{"compound": "H_i in a-In-Mg-O (In:Mg = 5:1)", "system": "EF − E_CBM = 0, Δμ = 0 with respect to ½H2", "method": "DD-PBE0", "remark": "a learned potential made the glass; not checked against measurements", "site-to-site variation (standard deviation) of ΔHf for the defect with charge +1 [eV]": 0.21, "width (standard deviation) of the distribution of formation energies over sites for charge -1 (hydride centers only at -1) [eV]": 0.31}
{"compound": "bare (110)-oriented tungsten surface", "system": "ordered monolayer of the carboxylic acid C13H23F3O2 (R-COOH → RCOO* + ½ H2, R = 12,12,12-trifluorododecyl), 4.72 × 10¹⁴ molecules/cm², 1 per cell", "method": "rev-vdW-DF2", "remark": "a carboxylate has bent over, and binds through its carbon too", "tail gauche bond count [per cell]": 0, "average number of bonds to the surface [per molecule]": 6, "bond length ⟨r(O_mol–W_surf)⟩ [angstrom]": 2.18, "bond length ⟨r(C_mol–W_surf)⟩ [angstrom]": 2.46}
{"compound": "α-cristobalite SiO2(101) surface with 2.4 OSi(CH3)3 and 2.4 OH groups per nm²", "system": "surface Si atom (bonded to O and 2 C, and to O of the adsorbate; 1.2 Å below the adsorbate-free surface's top heavy atom) beside reacted COS (turned into C2H3OS (with CH3 from the slab, on Si)), adsorption density 0.61 nm⁻²", "method": "HSE06 ΔSCF on r²SCAN+rVV10 geometries", "remark": "its lab check passed, but had no case like this; one of several forms of this termination; other products may be lower", "Si 2p3/2 binding energy (referenced to the vacuum level of the adsorbate-free surface, calibrated to one measured line) [eV]": 106.81, "Si 2p3/2 core-level shift with respect to the substrate line [eV]": -1.05}
{"compound": "decomposition of surface-bound MoO2Br2 to surface-bound MoOBr2 and O on Mo(321) with 7.2 coadsorbed CO per nm²", "system": "surface cell area 1.11 nm²", "method": "optB88-vdW//rev-vdW-DF2", "remark": "the same calculation in rev-vdW-DF2 missed its lab check on clean surfaces' barriers; the layer rearranges into a higher form than its reference, and a lower one may exist; it may split as it lands", "activation barrier relative to the adsorbed reactant [eV]": 0.65}
{"compound": "hydroxylated monoclinic HfO2(-111) surface (2.3 terminal OH/nm², 2.3 bridging OH/nm²)", "system": "Si atom (in C3H9Si; bonded to 3 C, and to O of the surface) of reacted SiMe3F (split into C3H9Si (on O) and F (on Hf)), adsorption density 0.76 nm⁻²", "method": "r²SCAN on r²SCAN+rVV10 geometries", "remark": "other products may be lower", "ground-state q_Bader(Si) [e]": 2.89, "Bader atomic charge q(Si) in the core-hole final state, hole charge counted [e]": 2.19, "ΔN_Bader of the adsorbate (core-hole state minus ground state, overestimates charge transfer)": 0.24}
{"compound": "bare zinc-blende ZnS(110)", "system": "etch step COF2(g) → COF (on 1 S) + F (on 1 Zn) (COF2 breaking its C-F bond), 1.22 nm² cell", "method": "HSE06-D3(BJ)//r²SCAN+rVV10", "remark": "not checked against measurements; a lower path may exist", "reaction barrier with respect to the adsorbed reactant [eV]": 1.15, "ETS relative to the separated reactants [eV]": 0.66, "backward reaction barrier [eV]": 0.50, "overall barrier height, max(Ej − Ei) for state j after state i [eV]": 1.15}
{"compound": "beta-gallium oxide", "space_group": "#12", "system": "selenium substitutional on oxygen, at the O site with 4 Ga neighbors (average distance 2.01 Å), spin moment 0 μB in the +6 charge state and 1 μB in the +5 charge state", "method": "HISS", "remark": "it has rearranged away from the named sites; one charge is never the lowest (negative U); an unsure charge correction; such values missed their lab check", "relaxation energy in charge state +6, from the equilibrium geometry of charge state +5 [eV]": 2.53, "SHR in charge state +6, from the geometry of charge state +5": 44, "effective vibrational energy ħΩ of the charge +6 state along the +6/+5 configuration coordinate [meV]": 55, "relaxation energy in charge state +5, from the equilibrium geometry of charge state +6 [eV]": 2.25, "SHR in charge state +5, from the geometry of charge state +6": 64, "effective vibrational energy ħΩ of the charge +5 state along the +6/+5 configuration coordinate [meV]": 32}
{"compound": "CeO2 (ceria)", "space_group": "#225", "system": "cleavage fracture on (311) planes, cubic fluorite phase, cleavage between two adjacent O planes spaced 0.82 Å apart", "method": "DFT (r2SCAN)", "unrelaxed separation energy at an opening displacement of 1.05 Å [J m⁻²]": 2.691, "unrelaxed separation energy at an opening displacement of 1.4 Å [J m⁻²]": 3.538, "unrelaxed separation energy at an opening displacement of 1.9 Å [J m⁻²]": 4.384, "unrelaxed separation energy at an opening displacement of 2.6 Å [J m⁻²]": 5.038, "unrelaxed separation energy at an opening displacement of 3.6 Å [J m⁻²]": 5.419, "rigid separation energy in the large-separation limit [J m⁻²]": 5.611}
{"compound": "In-Ga-O in the amorphous phase (In:Ga at. ratio 1:1)", "system": "O atom (bonded to 1 In and 2 Ga; 2.82 Å from the defect) at an O vacancy with one H 2.1 Å away (charge -1; as H on metal; the missing O was bonded to 3 Ga; the metals nearest to the vacant site are Ga at 1.7 Å, In at 1.7 Å, Ga at 2.7 Å, Ga at 3.3 Å and Ga at 3.4 Å)", "method": "DFT (r2SCAN)", "remark": "not checked against measurements; a learned potential made the glass; metals trap two of the electrons, and in HSE06 such forms are almost never as stable as charge +1; includes a lasting rearrangement of the glass; without the cell's charged background, about 0.2 eV higher per unit of positive charge; with the core hole its sign may differ", "initial-state contribution to the O 1s binding energy shift from the average over O atoms in the defect-free film [eV]": 0.10, "initial-state oxygen 1s core-electron binding energy minus that of the same atom without the defect [eV]": -0.01}
{"compound": "Y2Si2O7 glass", "system": "reaction Si-O + HF → Si-F + H-O of one molecule with one Si-O bond, one site chosen for a low-lying TS, bond length 1.57 Å, attacked Si neighbors: 4 O, leaving O neighbors: 1 Si + 2 Y, angles to the bond: 125°, 140°", "method": "r²SCAN+rVV10", "remark": "a learned potential made the glass; other bonds change too; the highest of 2 saddles; the attacked bond doesn't fully break", "ZPE(TS) − ZPE(free gas) − ZPE(empty glass) [eV]": 0.05}
{"compound": "silicon (100) surface, initially bare with p(2×2) buckled dimers, with 10.2 × 10¹⁴ N atoms/cm² adsorbed", "system": "reaction NH3(g) → N(surface) + 3/2 H2(g), 1.18 nm² surface cell", "method": "r²SCAN+rVV10", "remark": "this method missed its lab check on metals; a rebuilt layer, which a real surface needn't reach", "mean differential reaction energy over the range from zero to this coverage [eV]": -0.57}
{"compound": "MgO", "space_group": "Fm-3m", "system": "B on Mg's site next to F on O's site, charge +2, atom: B with 3 O at 1.40 to 1.41 Å and 3 Mg at 2.44 Å, part of the defect", "method": "HSE06 ΔSCF on r²SCAN geometries", "remark": "such values missed their lab check, which had only other elements", "B 1s core-level shift with respect to B_Mg in the +1 charge state [eV]": 0.29}
{"compound": "amorphous In-Ga-Zn oxide (In:Ga:Zn = 3:1:1)", "system": "In atom (bonded to 6 O; 3.55 Å from the defect) at an O vacancy (charge +2; the missing O was bonded to 2 In and 1 Ga; nearest metals Ga at 1.8 Å, In at 2.0 Å, In at 2.5 Å, In at 3.4 Å and Zn at 3.5 Å)", "method": "LAK on r²SCAN geometries", "remark": "such values missed their lab check, which had only other elements; a learned potential made the glass; includes a lasting rearrangement of the glass", "nuclear quadrupole interaction constant C_Q(¹¹⁵In) [MHz]": 73}
{"compound": "bare amorphous Al2O3 substrate", "system": "O atom (in CH3O; bonded to C, and to Al of the surface; accepting an H bond from O) of reacted MeOH (split into CH3O (on Al) and H (on O)), adsorption density 0.90 nm⁻²", "method": "PBEsol ΔSCF on r²SCAN+rVV10 geometries", "remark": "not checked against measurements; one small patch, and a learned potential made the glass; other products may be lower", "O 1s XPS chemical shift referenced to gaseous methanol (O bonded to H and C) [eV]": -1.77}
{"compound": "As_Si at the coincidence-site-lattice interface between Si-terminated NiSi2(111) and Ti-terminated TiN(111)", "system": "Γ = 1/0.88 atoms/nm², 7:12 interface supercell, twisted by 10.9°, TiN lattice strained -2.8% and -2.8%", "method": "DFT (PBEsol)", "remark": "the same calculation in r2SCAN missed its lab check; an idealized interface, with no sites tried inside the TiN; the conductor would break within itself first", "free-surface minus interface segregation energy per solute atom (Rice-Wang, negative = embrittling), with the solute on the NiSi2 fracture surface [eV]": -0.38}
{"compound": "anation of [Ce(H2O)8]³⁺ by NO3⁻ in aqueous medium to yield [Ce(NO3)(H2O)7]²⁺ and H2O", "system": "ligand, in any protonation state: nitrate", "method": "ωB97M-V/SMD//B3LYP-D4 with no outer waters", "remark": "this method missed its lab check; the method's mean absolute error on like measurements is 9.3 log units", "log10 of the stability constant at 25 °C": 3.3, "standard Gibbs free energy of reaction at 25 °C [kJ/mol]": -18.9}
{"compound": "wurtzite zinc oxide", "system": "zinc monovacancy adjacent to a tin substitutional on zinc, lowest-energy structure taken separately for each charge", "method": "hybrid DFT (HSE06)", "remark": "it may have changed its form; not checked against measurements", "ΔE^f (q = 0, hydrostatic, ΔV/V0 = -1.5%) [meV]": 54}
{"compound": "a bilayer of α-In2Se3-type In2S3 (fourfold side up) on α-In2Se3-type In2S3 (fourfold side down) in AbBcA AcBbA stacking", "system": "at +2% biaxial strain, sites lettered from the bottom, anions in capitals", "method": "optB86b-vdW", "remark": "not checked against measurements", "relative stacking energy (AbBcA BaCcB set to zero) [meV per unit cell]": 114.10, "vertical distance between the nearest atomic planes of adjacent layers [angstrom]": 3.703}
{"compound": "Hf0.5Zr0.5O2 (polar orthorhombic Pca2₁) doped with Sr on 3.12% of the cation sublattice and charge-balanced by vacancies on 1.56% of O sites", "system": "in-plane lattice fixed to the polar phase's (111) plane at 0% biaxial strain, most stable orientation of this phase, one Zr16Hf15SrO63 special quasirandom structure", "method": "r²SCAN+rVV10", "remark": "not checked against measurements", "shortest pseudocubic lattice parameter [angstrom]": 5.048, "intermediate-length cell edge in the pseudocubic setting [angstrom]": 5.086, "longest cell edge in the pseudocubic setting [angstrom]": 5.260}
{"compound": "wurtzite cadmium sulfide", "space_group": "#186", "system": "gold substitutional on cadmium", "method": "r²SCAN+rVV10 with HSE06 band edges", "remark": "a further charge may be stable; this method missed its lab check", "highest stable charge q [e]": 0.00, "minimum stable charge q_min [e]": -1}
{"compound": "TaN (tantalum nitride)", "space_group": "#189", "system": "titanium diffusion by exchange with a vacancy, Ta-site substitutional–vacancy pair, vacancy also on the Ta site", "method": "RPBE on r²SCAN geometries", "remark": "not checked against measurements; may not be converged with the cell's size", "impurity–vacancy binding energy (positive if attractive) [eV]": -0.19}
{"compound": "Cl/4H-SiC(11-20) at 7.5 Cl per nm², starting from the bare surface", "system": "reaction HCl(g) → Cl(surface) + 1/2 H2(g), 1.07 nm² surface cell", "method": "HSE06//r²SCAN+rVV10", "remark": "r2SCAN+rVV10 missed its lab check on metals", "mean differential reaction energy over the range from zero to this coverage [eV]": -1.08}
{"compound": "gas-phase oxidative addition of HCl to the rhodium complex Rh(hfac)(CO)2, yielding RhH(hfac)Cl(CO)2", "system": "hfac: hexafluoroacetylacetonate", "method": "ωB97X-D3(BJ)", "product Cl-H distance for the bond that was broken [angstrom]": 2.70, "product Mayer bond order for the broken chlorine–hydrogen bond": 0.02, "Rh–Cl internuclear separation for the product's new bond [angstrom]": 2.30, "Mayer bond order of the new Rh-Cl bond in the product": 0.90, "Rh–H internuclear separation for the product's new bond [angstrom]": 1.52, "Mayer bond order of the new Rh-H bond in the product": 0.90}
{"compound": "Zr adatom on Cu(110)", "method": "DFT (PBEsol)", "remark": "the same calculation in r2SCAN+rVV10 missed its lab check on barriers; the adatom is metastable, as it's lower once it enters or rearranges the surface", "Ea for hopping along the fast-diffusion direction [eV]": 0.032, "surface migration energy by the hopping mechanism, second easiest direction [eV]": 1.968, "exchange-mechanism migration barrier of the adatom at the surface [eV]": 0.034}
{"compound": "low-density a-InGaZnO4 model with ρ = 4.75 g·cm⁻³", "system": "Ga atom (bonded to 5 O; 3.46 Å from the defect) at an O vacancy (charge +2; the missing O was bonded to 1 In, 1 Ga and 2 Zn; nearest metals Zn at 1.9 Å, Ga at 2.2 Å, In at 2.6 Å, Zn at 2.7 Å and Zn at 3.0 Å)", "method": "DFT (r2SCAN)", "remark": "such values missed their lab check; a learned potential made the glass; includes a lasting rearrangement of the glass", "C_Q(⁷¹Ga) [MHz]": -20.4, "ηQ": 0.45}
{"compound": "OsAl", "space_group": "#221", "system": "platinum diffusion by exchange with a vacancy, Al-site substitutional–vacancy pair, vacancy also on the Al site", "method": "DFT (r2SCAN)", "remark": "in the lowest pair an atom of Os has filled the Al vacancy and left its own site empty", "Bader charge on Pt in the most stable configuration [e]": -0.63, "μ(Pt) in the lowest-energy state [μ_B]": 0, "relaxation volume in the lowest-energy state [Å3]": 0.5, "shortest Pt-Os distance in the lowest-energy state [angstrom]": 2.59, "shortest Pt-Al distance in the lowest-energy state [angstrom]": 2.81}
{"compound": "ordered Hf0.5Zr0.5O2", "space_group": "#7", "system": "lanthanum substitutional on hafnium, net magnetization 2 μB (q = +1), 1 μB (q = 0)", "method": "HSE06 + one-dimensional multiphonon theory", "remark": "the same atoms are lower as another defect; the host also self-traps holes; from an extrapolated curve; such values missed their lab check badly, and real capture can be far faster", "σp (direct multiphonon, 150 K, q = 0) [cm²]": 5.4e-15}
{"compound": "bare (110)-oriented RuAl surface", "system": "ordered monolayer of the phosphonic acid C6H2F5O3P (R-PO(OH)2 → RPO3H* + ½ H2, R = pentafluorophenyl)", "method": "rev-vdW-DF2", "remark": "not checked against measurements; r2SCAN+rVV10's magnetism here may be an artefact; a small difference, which magnifies errors", "energy change per molecule added on taking the packing density from 2.66 to 3.19 per nm² (negative if energy is released) [eV]": -3.2, "energy change per molecule added on taking the packing density from 3.19 to 3.99 per nm² (negative if energy is released) [eV]": -2.5}
{"compound": "rutile tin dioxide", "system": "rhodium substitutional on tin, charge +1, spin 1, about D2h symmetry, nucleus: Sn with 6 O at 2.06 to 2.07 Å, 4.77 Å from the atom with the most spin, mean of 4 alike", "method": "hybrid DFT (HSE06)", "remark": "the isotropic part lacks core polarization", "isotropic component of the tin-119 hyperfine tensor [MHz]": 2.31, "axial component b of the tin-119 hyperfine tensor (A∥ = A_iso + 2b) [MHz]": -0.24}
{"compound": "H2* → 2 H* on Si-terminated TaSi2(10-12) with 9.2 Cl atoms per nm² preadsorbed", "system": "surface cell area 1.53 nm²", "method": "rev-vdW-DF2", "remark": "the layer has a lower arrangement that the search missed; the surface itself rearranges; counts from the reactant's rearranged layer; the top may be too high, as its layer is in a higher form than the reactant's; may include a further rebuilding of the surface; the layer is metastable; getting through the layer probably has a higher barrier", "r‡(H–H), breaking bond [angstrom]": 1.24, "imaginary frequency of the transition state (magnitude, rigid slab) [cm-1]": 737, "total net Bader charge of the adsorbed species in the TS geometry [e]": -0.52, "zero-point energy contribution to the forward activation barrier [eV]": 0.06}
{"compound": "NiAl (nickel monoaluminide)", "space_group": "#221", "system": "boron atoms randomly occupying aluminum lattice sites, 6.1 defects per 100 lattice sites, i.e. 12% of the Al sublattice, static lattice, directionally averaged", "method": "LDA + Kubo-Greenwood on PBEsol geometries", "remark": "many defects may have changed form on relaxing", "residual resistivity ρ0 [μΩ cm]": 34.8, "ρ_res/c (c = defect concentration) [μΩ cm per % of sites]": 5.7}
{"compound": "dissociation of adsorbed Al(CH3)ClI into Al(CH3)I* and Cl* on Al-terminated ZrAl3(110) (D0₂₃ structure)", "method": "r²SCAN+rVV10//rev-vdW-DF2", "remark": "the same calculation in rev-vdW-DF2 missed its lab check", "activation barrier relative to the adsorbed reactant [eV]": 0.15, "Ea,app (from the gas-phase reactant) [eV]": -1.97}